Ba2Si (space group Pnma); HSE06 + spin-orbit coupling; relaxation-time-normalized electrical conductivity of the undoped crystal parallel to the c axis at 300 K: 0.00098 ×10¹⁸ per Ω m s; relaxation-time-normalized electrical conductivity of the undoped crystal parallel to the c axis at 600 K: 0.073 ×10¹⁸ per Ω m s; relaxation-time-normalized electrical conductivity of the undoped crystal parallel to the c axis at 900 K: 0.43 ×10¹⁸ per Ω m s